First-principles data

Calculations on LuAgO [P4/nmm, No. 129] with hybrid DFT (HSE06) yield a maximum phonon frequency at Γ (simulation cell) of 630.6 1/cm. Calculations on Rb2LiSb [Cmcm, No. 63] with DFT (r2SCAN) yield a maximum phonon frequency at Γ (simulation cell) of 440.5 1/cm.